DFT results

BaRuAs (space group P4/nmm), +1% biaxial strain in the (001) plane by SCAN -> density of states within about 0.2 eV of the Fermi level 0.595 states/eV per atom
Ba3Sr4O7 (space group Immm), -2.4% uniaxial strain along [001] by rigid-ion Morse (force field) -> volume 18 Å³/atom